Simulation summary

We ran SevenNet-0 (machine-learned potential) on BiRuAl2O6 in R3, no. 146 and found that its softest optical mode frequency at q = 0 (negative if unstable) is 109.2 cm-1.